Zn$_{4}$Pt$_{5}$Mn [P4/mmm, tetragonal] | r2SCAN | magnitude of m$_{s}$(Mn) with SOC 4.03 μB
AgEuCeTe$_{3}$ [Cmcm, orthorhombic] | r2SCAN+rVV10 | magnitude of m$_{s}$(Ce) with SOC 1.04 μB | magnitude of m$_{s}$(Eu) with SOC 6.87 μB | total m$_{s}$ (with SOC) 7.97 μB per formula unit
Fr2MoOF5 [I4mm] | r2SCAN+U | magnitude of m$_{s}$(Mo) with SOC 0.45 μB | total m$_{s}$ (with SOC) 1.00 μB per formula unit
FeNiFrF$_{6}$ [Imma, orthorhombic] | r2SCAN+U | magnitude of m$_{s}$(Ni) with SOC 1.73 μB | magnitude of m$_{s}$(Fe) with SOC 4.07 μB | total m$_{s}$ (with SOC) 3.00 μB per formula unit
VKRb$_{2}$I$_{6}$ [R-3, rhombohedral] | r2SCAN+U+rVV10 | magnitude of m$_{s}$(V) with SOC 2.01 μB | total m$_{s}$ (with SOC) 2.01 μB per formula unit
BaNpO$_{2}$(PO$_{4}$)·H$_{2}$O [P2$_{1}$/c, monoclinic] | r2SCAN+U | magnitude of m$_{s}$(Np) with SOC 1.48 μB | total m$_{s}$ (with SOC) 0.93 μB per formula unit
ytterbium tetraboride (YbB$_{4}$) [P4/mbm, tetragonal] | r2SCAN | magnitude of m$_{s}$(Yb) with SOC 0.15 μB
CrWZr [Imma, orthorhombic] | r2SCAN | magnitude of m$_{s}$(Cr) with SOC 1.84 μB
Yb2FeC4 [Ibam] | r2SCAN | magnitude of m$_{s}$(Yb) with SOC 0.13 μB | magnitude of m$_{s}$(Fe) with SOC 2.18 μB
PaCs$_{2}$O$_{4}$ [I4/mmm, tetragonal] | r2SCAN | magnitude of m$_{s}$(O) with SOC 0.00 μB
Ca2RuSbO6 [P21/c] | r2SCAN | magnitude of m$_{s}$(Ru) with SOC 0.62 μB
Cr$_{3}$Mn$_{2}$KTe$_{8}$ [C2/m, monoclinic] | r2SCAN+rVV10 | magnitude of m$_{s}$(Mn) with SOC 4.14 μB | magnitude of m$_{s}$(Cr) with SOC 3.24 μB | magnitude of m$_{s}$(Te) with SOC 0.16 μB | total m$_{s}$ (with SOC) 17.34 μB per formula unit
FeCuAtO$_{6}$ [P4$_{2}$nm, tetragonal] | r2SCAN+U | magnitude of m$_{s}$(Cu) with SOC 0.92 μB | magnitude of m$_{s}$(Fe) with SOC 3.88 μB
U3Cu4Ge4 [Immm] | r2SCAN | magnitude of m$_{s}$(U) with SOC 2.25 μB
Nb$_{5}$AmK$_{4}$O$_{15}$ [C2/m, monoclinic] | r2SCAN | magnitude of m$_{s}$(Am) with SOC 6.01 μB | total m$_{s}$ (with SOC) 6.38 μB per formula unit
Li4Sc3US8 [R-3m] | r2SCAN | magnitude of m$_{s}$(U) with SOC 2.10 μB | total m$_{s}$ (with SOC) 2.85 μB per formula unit